Calculated properties

crystal & space group & system & method & remark & result \\
\hline
ScAlN2 & I41/amd & +1.5% biaxial strain in the (001) plane & PET-OMAD-S (machine-learned potential) & - & energy difference ΔE with respect to the unstrained lattice 5.389 meV atom⁻¹; mean in-plane normal stress in the tension-positive convention 5.674 GPa \\
Mg$_2$CdZnTe$_4$ & P$\bar{4}$m2 & - & DFT (PBEsol) & without LO-TO splitting & maximum zone-center phonon frequency (no LO-TO splitting) 287 cm^-1 \\
PbSnS2 & P4/mmm & - & optB88-vdW & without LO-TO splitting & maximum zone-center phonon frequency (no LO-TO splitting) 133 cm^-1 \\
Li2CdPbO4 & I-42m & - & SevenNet-0 (machine-learned potential) & doubtful: it relaxed to a cell whose proportions differ from the given one's by over 8% & formation energy -1.3 eV per atom \\
Ti$_6$N & P$\bar{3}$1m & +1.5% biaxial strain in the (0001) plane & r2SCAN meta-GGA & - & lowest optical phonon frequency at Γ (imaginary shown as negative) 173.1 cm^-1 \\
MgHg4STe4 & I-4m2 & at 6 GPa & DFT (PBEsol) & doubtful: the gap is so narrow that the bands may be crossed or inverted & calculated bandgap energy 0.0 eV \\
AlPd$_2$ & I4/mmm & - & DFT-LDA & - & DOS within ~0.2 eV of E$_F$ 0.370 states/eV per atom; average band velocity magnitude at E$_F$ 7.019 10⁵ m/s \\
Ge4S3SeTe4 & P3m1 & - & r²SCAN+rVV10 & without LO-TO splitting & maximum zone-center phonon frequency (no LO-TO splitting) 344 cm^-1 \\
Sb$_4$Se$_2$S & R$\bar{3}$m & at 1.5 GPa & DFT-LDA & - & volume 25 A^3/atom \\
Hf$_2$InN & R3m & - & mBEEF & - & DOS within ~0.2 eV of E$_F$ 0.348 states/eV per atom; average band velocity magnitude at E$_F$ 5.116 10⁵ m/s \\
BaSr$_5$Mg$_2$Ag$_4$ & I4/mmm & - & PET-MAD-S 1.6 (machine-learned potential) & - & Voigt–Reuss–Hill shear modulus 13.44 GPa; Hill-averaged Young's modulus 34.69 GPa; highest Γ-point phonon frequency of the simulation cell 170.2 cm^-1; E$_{mix}$ (ref. Ba$_3$MgAg$_2$ and Sr$_3$MgAg$_2$, both P4/mmm) 0.618 meV atom⁻¹; ν (Hill average) 0.291; v$_L$ (polycrystal) 3.178 km s⁻¹ \\
Ge3P4 & P-43m & - & evGW0@r²SCAN & - & calculated min. direct gap 0.893 eV \\
MgZn$_3$S$_2$Te$_2$ & R3m & - & HSE06 hybrid DFT & - & calculated bandgap energy 1.4 eV \\
Cu$_6$SnWSeS$_7$ & R3m & - & HSE06 hybrid DFT & - & formation energy -0.5 eV per atom \\
SrCd$_2$O$_3$ & Immm & on the lattice of SrZn2O3 & r²SCAN+D4 & - & lowest optical phonon frequency at Γ (imaginary shown as negative) -212.2 cm^-1; average high-frequency dielectric constant 4.621; n$_{avg}$ (long-wavelength limit, mean over directions) 2.150 \\
MgZn$_8$ & I4/mmm & - & DFT (PBEsol) & - & volume 15 A^3/atom \\